Ag3Sc2Au2Zn intermetallic (P-4m2, no. 115)
functional: r2SCAN+SOC
density of states N(E) averaged over approximately E_F ± 0.2 eV: 0.434 states/eV per atom